DFT results

Crystal; System; Method; Remark; +2/0 thermodynamic transition level with respect to the VBM of bixbyite In2O3 [eV]
Al substituting for In close to the interface between amorphous Al2O3 and bixbyite In2O3(001); located in bixbyite-type In2O3 at a distance of 6.6 Å from interface 1; TASK; "one site in one model; the same calculation in HSE06 missed its lab check"; 0.04